{"formula": "cubic CoSi₂", "sg": "Fm3̄m", "case": "Co self-interstitial (Coᵢ)", "xc": "r2SCAN", "relaxation volume in a 192-site supercell [Å^3]": 2.8, "nearest defect atom–Si distance [angstrom]": 2.41, "Bader charge on the Co point-defect atom [e]": -0.16}
{"formula": "Ru(0001) (clean surface)", "case": "bis(ethylcyclopentadienyl)ruthenium adsorbed on a full inhibitor layer of 1,2,4-triazole (bound by triazole → C2H3N3*; 3.8 per nm²), in-plane cell area 1.57 nm², pressure of the gas 10 Pa", "xc": "transition-state theory on optB88-vdW//r²SCAN+rVV10", "remark": "not checked against measurements; with estimated vibrations", "log10 of the equilibrium site occupancy (fraction of sites) by the intact molecule at 250 °C, neglecting reactions": -6.0}